DFT results

Li$_{2}$CuMn$_{3}$O$_{8}$ in R-3m, #166 by MACE-MPA-0 (machine-learned potential) → volume 10 Å3/atom